Computed values

Task: estimate the r²SCAN+rVV10 result for P41212 MgAs4(100) on Fm-3m BaF2(110).
Answer: W_sep 0.53 J/m2, shortest interfacial contact distance 1.90 Å and interface dipole (ID) 1.93 eV

Q: What does r²SCAN with HSE06 band edges give for YRh on AlSb(001) (remark: this method failed its lab check)?
A: The n-SBH is 0.71 eV and the p-SBH is 0.86 eV.

Q: What does r²SCAN+rVV10 give for an orthorhombic MoO₃(100)/B1 HoN(100) junction?
A: The W_sep is 1.07 J/m2, the shortest interfacial contact distance is 2.35 Å and the interface dipole (ID) is 3.12 eV.

Q: What does HSE06 + SOC give for Zn0.875Cd0.125Se/Ge on GaAs(110)?
A: The barrier height for holes going from Zn₀.₈₇₅Cd₀.₁₂₅Se to Ge is -1.463 eV, the calculated E_g(Zn₀.₈₇₅Cd₀.₁₂₅Se) is 2.143 eV and the calculated E_g(Ge) is 0.711 eV.

Q: What does r²SCAN+rVV10 give for P-4m2 AlGaAs2(100) [zincblende (110)] on I-42d CuInSe2(110)?
A: The W_sep is 1.52 J/m2, the shortest interfacial contact distance is 2.35 Å and the interfacial dipole step Δ_dip is -0.03 eV.

Q: What does r²SCAN+rVV10 give for a TiSi₂(111) (Fddd)/zinc-blende AgI(110) junction (remark: this method failed a lab check: work of separation)?
A: The W_sep is 0.63 J/m2.

Task: estimate the r²SCAN+rVV10 with HSE06 band edges result for hexagonal LiO(101̄0) deposited on rhombohedral MgCN₂(011̄2).
Answer: barrier height for holes going from LiO to MgCN₂ -0.20 eV and barrier height for electrons going from MgCN₂ to LiO -0.86 eV

Task: estimate the r2SCAN meta-GGA result for Ge(100) covered by Pd₃B.
Answer: interfacial energy 0.26 J/m2

Task: estimate the r²SCAN with HSE06 band edges result for Si(100) covered by YB₂ (remark: this method failed its lab check).
Answer: n-SBH 0.56 eV and p-SBH 0.56 eV

Task: estimate the r²SCAN+rVV10 result for a B3 BeTe(111)B/rhombohedral InSe(0001) junction.
Answer: W_sep 0.43 J/m2, shortest interfacial contact distance 2.28 Å and interface dipole (ID) 1.05 eV

Task: estimate the r2SCAN meta-GGA result for crystalline Os3V on amorphous ZrO2 with 7 O/nm² between them (remark: a learned potential made the glass; this method failed its lab check).
Answer: effective metal work function 5.059 eV

Task: estimate the r2SCAN meta-GGA result for Al₂O₃ covered by crystalline Nb₃Pt, interfacial oxygen 4.5 nm⁻² (remark: a learned potential made the glass).
Answer: separated-electrode WF 5.068 eV and ideal work of separation with unrelaxed surfaces 3.289 J/m2

Task: estimate the r²SCAN+rVV10 with HSE06 band edges result for tetragonal BaNb₄O₆(001) on top of cubic KBr(100) (remark: this method failed a lab check: a barrier's change between two metals on one substrate).
Answer: n-SBH 1.86 eV and p-SBH 3.65 eV

Q: What does r2SCAN meta-GGA give for Al₂O₃ covered by Ni₃Ta (remark: a learned potential made the glass)?
A: The separated-electrode WF is 4.376 eV and the ideal work of separation with unrelaxed surfaces is 1.814 J/m2.

Q: What does r²SCAN with HSE06 band edges give for AlGaAs₂(001) covered by AuIn₂ (remark: this method failed its lab check)?
A: The n-SBH is 1.21 eV and the p-SBH is 0.53 eV.

Q: What does r²SCAN+rVV10 give for a cubic ZrRu(110)/trigonal Se(101̄0) junction (remark: this method failed a lab check: work of separation)?
A: The W_sep is 3.14 J/m2.